First-principles data

compound & case & functional & remark & VBM-referenced vertical level of monoclinic ZrO$_2$, charge -1 to 0 [eV] & structural relaxation energy after vertical charging, q = -1 to q = 0 [eV] & mass-weighted distortion ΔQ (0/-1) [amu^½ Å] \\
\hline
O vacancy near the interface of monoclinic ZrO$_2$(001) on amorphous SiO$_2$ & distance to interface 2 = 0.6 Å, in a-SiO$_2$, nearest neighbors 1 × Si, 1 × Zr & HSE06 hybrid DFT & one site in one model; this method missed its lab check & 3.90 & 1.05 & 3.3 \\